Calculated properties

crystal, space group, system, method, remark, result
fcc Ir Σ5(001) twist GB with Ti solute, -, "replacing Ir, 2.71 solute atoms per nm²", r2SCAN, -, "min. Ti-Ir interatomic distance, d_min 2.62 Å; Ti solute Bader net charge 1.62 e; expansion normal to the boundary relative to the clean boundary -0.01 Å"
amorphous SiO2 with 4.1 OH/nm², -, "band of the symmetric C-H stretch of CH3 bonded to N (2 modes per cell) at the reacting site before the step (O)2Hf(NEtMe)2* + H2O → (O)2Hf(NEtMe)(OH)* + HNEtMe (earlier: Hf(NEtMe)4 binds at O-H and loses NEtMe as HNEtMe, then the grafted group loses NEtMe as HNEtMe to another O-H), 1.5 nm² per periodic cell", r2SCAN+rVV10, "one small patch, and a learned potential made the glass", average length of the stretching bonds 1.100 Å; Cartesian harmonic force constant k coupling the two atoms along their bond 27.8 eV/Å²
3C-SiC, F-43m, "Be on Si's site, 3C polytype, charge -1, spin 1/2, about C3v symmetry, nucleus: C with 4 Si at 1.88 to 1.90 Å, 2.95 Å from the atom with the most spin, mean of 3 alike", HSE06, -, A_iso(¹³C) 14.4 MHz; ¹³C anisotropic hyperfine parameter b (A∥ = a + 2b) 4.86 MHz; Voronoi spin population of the atom 0.044 electrons; s-projected spin magnetization within the atom's PAW sphere 0.003 electrons; local p-channel spin population (PAW-sphere projection) 0.026 electrons
WSi2, I4/mmm, "P trapped at a vacancy of W, P next to 7 Si and 1 W", r2SCAN, "rough, from a coarse k-mesh", defect relaxation volume 6.6 Å3
amorphous Ga-Zn mixed oxide with a molar Ga-to-Zn ratio of 2:1, -, "O atom (neighbours Ga at 1.84 Å (which has 4 O), Ga at 1.84 Å (4 O), Ga at 1.87 Å (4 O); 3.92 Å from the defect) at an O vacancy holding one H (charge +1; as H on metal; the missing O was bonded to 2 Ga and 1 Zn; nearest metals Ga at 1.8 Å, Zn at 2.1 Å, Ga at 2.7 Å, Ga at 3.6 Å and Ga at 3.6 Å)", HSE06 on r2SCAN geometries, such values missed their lab check; a learned potential made the glass, ¹⁷O quadrupole coupling constant (C_Q) 5.95 MHz; η (EFG) 0.24
gallium(III) nitride, -, "point defect Mo(i), charge +2, spin 1, about Cs symmetry, nucleus: Ga with 4 N at 1.83 to 2.06 Å and 1 Mo at 2.43 Å, 2.43 Å from the atom with the most spin, mean of 2 alike", DD-PBE0 on HSE06 geometries, the isotropic part lacks core polarization, isotropic hf interaction constant a of ⁶⁹Ga -26.9 MHz; ⁶⁹Ga anisotropic hyperfine parameter b (A∥ = a + 2b) 4.42 MHz
IGZO, #10, "N(O)–Sn(In) complex, in the cation-ordered cell, at the In site with 6 O nearest neighbours (average bond 2.19 Å) and the O site with 3 In and 1 Zn nearest neighbours (average bond 2.12 Å), spin moment 2 μB for charge +2 and 1 μB for charge +1, with the charge-+1 state metastable", DD-r2SCAN + one-dimensional multiphonon theory with HSE06 coupling, "one charge is never the lowest (negative U); the pair isn't bound at some charges; from an extrapolated curve; other routes probably dominate; depends on where the coupling is taken; such values missed their lab check badly, and real capture can be far faster", "direct multiphonon-emission cross section for conduction-band electron capture at 300 K, q = +2 1.2e-22 cm²"
amorphous Ga-Zn mixed oxide with a molar Ga-to-Zn ratio of 1:1, -, "36 Zn atoms, melt-quench model no. 3, without defects", r2SCAN with semicore states, such values missed their lab check; a learned potential made the glass, "mean absolute ⁶⁷Zn NQCC (C_Q) over all Zn nuclei 23.9 MHz; mean abs(C_Q) of ⁶⁷Zn (31 sites, Zn–O CN = 4) 23.2 MHz; mean abs(C_Q) of ⁶⁷Zn (3 sites, Zn–O CN = 5) 12.3 MHz"
free-standing (100)-cut slab of CaF₂-type CeO2 (Fm-3m) containing 6 cation planes, -, "surface oxygen replaced by fluorine (2 F per O), 1 O exchanged per side per 29 Å²", HSE06 on r2SCAN+rVV10 geometries, not checked against measurements; the k-mesh can miss a band edge, ionisation energy (mean of both faces) 8.68 eV; mean of the top- and bottom-surface EAs 5.13 eV; calculated Eg (counting any surface states) 3.54 eV
uncoated rutile-phase TiO2(110), -, "ordered monolayer of the carboxylic acid C9H18O2 (R-COOH → RCOO* + H*, R = octyl, H* on a surface anion), areal density 2.61 nm⁻², 1-molecule supercell", rev-vdW-DF2, not checked against measurements; sensitive to the slab's thickness, SAM formation energy per molecule vs the unfunctionalized surface and gas-phase precursor (negative if exothermic) -2.21 eV; SAM formation energy per area vs the unfunctionalized surface and gas-phase precursor (favorable when negative) -5.8 eV/nm²
amorphous HfO2 with 6.7 OH per nm², -, "band of the symmetric Hf-O stretch of OH bonded to two Hf (mixed with the Hf-O stretch of OH bonded to Hf; one mode per cell) at the reacting site before the step O-H* + HfCl4 → O-HfCl3* + HCl, 1.2 nm² cell", rev-vdW-DF2, "such values missed their lab check in r2SCAN+rVV10; one small patch, and a learned potential made the glass; less sure, as it couples to atoms that were held", vibrational frequency in the harmonic approximation 502 cm^-1
reaction of WHCl4 with H2 to form WH2Cl3 and HCl in the gas phase, -, -, PBE0-D3(BJ)//ωB97X-D3(BJ) (ωB97X-V for some structures), the same calculation in ωB97M-V missed its lab check on activation energies; strong spin-orbit coupling is left out, "enthalpy of activation at 298 K (doublet pathway, from separated reactants) 78.1 kJ/mol"